Computed values

GaAs, defect pair of a hydrogen interstitial defect and a nitrogen dopant on an arsenic site (H_i–N_As), charge 0, spin 1/2, about C3v symmetry, nucleus: N with 1 H at 1.04 Å and 3 Ga at 2.05 Å, part of the defect, 3.23 Å from the atom with the most spin
functional: HSE06 hybrid DFT
¹⁴N HFC principal value Aii (lowest in magnitude): 45.2 MHz
¹⁴N principal hyperfine coupling constant (middle by magnitude): 45.2 MHz
¹⁴N hyperfine A-tensor eigenvalue with the largest absolute value: 56.1 MHz
core-polarization contribution to the ¹⁴N isotropic hyperfine coupling constant: -2.75 MHz

AlN, defect pair of a hafnium dopant on an aluminum site and a hafnium dopant on an aluminum site (Hf_Al–Hf_Al), charge 0, spin 1, about Cs symmetry, nucleus: N with 3 Al at 1.84 to 1.88 Å and 1 Hf at 2.05 Å, 2.05 Å from the atom with the most spin, mean of 2 alike
functional: HSE06 hybrid DFT
remark: the ground state is unsure
¹⁴N HFC principal value Aii (lowest in magnitude): 3.47 MHz
¹⁴N principal hyperfine coupling constant (middle by magnitude): 3.61 MHz
¹⁴N hyperfine A-tensor eigenvalue with the largest absolute value: 6.49 MHz
core-polarization contribution to the ¹⁴N isotropic hyperfine coupling constant: -0.60 MHz

beta-Si3N4, defect pair of a hafnium dopant on a silicon site and a hafnium dopant on a silicon site (Hf_Si–Hf_Si), charge -1, spin 1/2, about C1 symmetry, nucleus: N with 2 Si at 1.67 to 1.68 Å and 1 Hf at 2.02 Å, 2.02 Å from the atom with the most spin
functional: HSE06 hybrid DFT
¹⁴N HFC principal value Aii (lowest in magnitude): 6.18 MHz
¹⁴N principal hyperfine coupling constant (middle by magnitude): 6.32 MHz
¹⁴N hyperfine A-tensor eigenvalue with the largest absolute value: 11.9 MHz
core-polarization contribution to the ¹⁴N isotropic hyperfine coupling constant: -1.30 MHz

hexagonal BN, defect pair of a boron vacancy defect and nitrogen on the boron site (Vac_B–N_B), at the measured lattice, charge 0, spin 1/2, about Cs symmetry, nucleus: N with 3 B at 1.44 to 1.49 Å, 2.46 Å from the atom with the most spin
functional: HSE06 hybrid DFT
¹⁴N HFC principal value Aii (lowest in magnitude): 7.85 MHz
¹⁴N principal hyperfine coupling constant (middle by magnitude): 7.86 MHz
¹⁴N hyperfine A-tensor eigenvalue with the largest absolute value: 12.3 MHz
core-polarization contribution to the ¹⁴N isotropic hyperfine coupling constant: -1.18 MHz